Computed values

[PBEsol+D3] SSnTe (space group P3m1, trigonal), two-dimensional (2D) nanosheet, 2-layer-thick film: electronic DOS in a window of about ±0.2 eV centered on the Fermi energy = 0.350 states/eV per atom
[PBE] 4H hexagonal elemental silver (remark: doubtful): electronic DOS in a window of about ±0.4 eV centered on the Fermi energy = 0.276 states/eV per atom
[r2SCAN] AsFe4S4Sb3 (space group P1, triclinic) (remark: doubtful: it includes the strain energy of another functional's geometry): excess enthalpy over a mechanical mixture of P21/c FeSbS and P21/c FeAsS = 18.17 meV atom⁻¹
[r2SCAN] cubic cadmium telluride (remark: doubtful: it includes the strain energy of another functional's geometry): ΔE_f = -0.6 eV per atom; vs measured: formation enthalpy -22.1 kcal/mol (zincblende)
[HSE06] vacancy-ordered double perovskite rubidium hexachlorotitanate (111), 17.7 Å thick film: electron affinity (EA) = 4.1 eV
[SevenNet-l3i5 (machine-learned potential)] titania (space group P3121, trigonal), nitrogen substituting for oxygen (N_O), substitution level 1/18: substitutional energy = 4.8 eV
[PW91] Al2As3In2P (space group Amm2, orthorhombic): ΔE_f = -0.4 eV per atom
[TPSS] Al2Ga9InN12 (space group Cm, monoclinic): calculated largest E_g near the Fermi energy = 1.962 eV, calculated energy separation between the highest filled and lowest empty states = 1.962 eV
[BLYP] WMoN2 (space group P-3m1): electronic DOS in a window of about ±0.4 eV centered on the Fermi energy = 0.451 states/eV per atom
[PBEsol+D3] Al2InSb3 (11-20) (space group P3m1, trigonal), 4.5 Å thick film (remark: doubtful: it includes the strain energy of another functional's geometry): γ_surf = 0.6 J m⁻²
[MACE-MPA-0 (machine-learned potential)] GeSi5C6 (space group P3m1), neutral Cu interstitial, 48-atom cell, from the pure elements: defect formation enthalpy ΔH_f = 4.8 eV
[PBEsol] As3Ga4P (space group R3m, rhombohedral), zinc substituting for gallium (Zn_Ga) (site 1 of 4), 6.25% Zn substitution: lattice parameter a = 3.952 angstrom, c = 38.92 angstrom, mean dopant-site bond length (CN = 4) = 2.407 angstrom, ΔV_atom/V_atom = -0.318 %
[PBE] A15 Nb3Sn (space group Pm-3n) (remark: doubtful): electronic DOS in a window of about ±0.4 eV centered on the Fermi energy = 1.054 states/eV per atom
[HSEsol] wurtzite InP (space group P63mc), neutral In vacancy, 36-atom cell (remark: doubtful: the step to a band edge, which was taken from another method's bands, may not hold here): calculated energy separation between the highest filled and lowest empty states = 0.329 eV
[PBEsol] GeSnTe2 (010) (space group Cm, monoclinic), 4.3 Å thick film: mean distance to the closest neighbouring atom = 2.805 angstrom, geometric slab thickness excluding atomic radii = 2.254 angstrom, minimum interatomic distance = 2.757 angstrom
[r2SCAN] Co3Ge2 (space group P-6m2, hexagonal): electronic DOS in a window of about ±0.2 eV centered on the Fermi energy = 0.884 states/eV per atom, spin polarization near E_F = -55.92 %, highest spin moment of any atom = 1.407 μ_B